## monoclinic Au4 Mg5 Zn2 [C2/m]
r2SCAN results
absorption cross section per particle volume (C_abs/V) for a small sphere immersed in water, 400 to 700 nm: 12 μm²/μm³
absorption cross section per particle volume (C_abs/V) for a small sphere immersed in water, 700 to 1350 nm: 3.0 μm²/μm³

## HfAgAuIn [F-43m]
r2SCAN results
absorption cross section per particle volume (C_abs/V) for a small sphere immersed in water, 400 to 700 nm: 14 μm²/μm³
absorption cross section per particle volume (C_abs/V) for a small sphere immersed in water, 700 to 1350 nm: 5.8 μm²/μm³